According to r²SCAN, Ba3 O6 U1 (No. 225) has an average volume per atom of 19.2 Å^3/atom.